Computed values

Compound & Space group & Theory & Field gradient Vzz (Au) [×10²¹ V/m²] & Field gradient's asymmetry (Au) & Quadrupole coupling size (Au) [MHz] & Highest NQR line (Au) [MHz] \\
\hline
AuLaCaTe3 & Cmcm & r²SCAN+rVV10 & 7.36 & 0.98 & 97.3 & 55.9 \\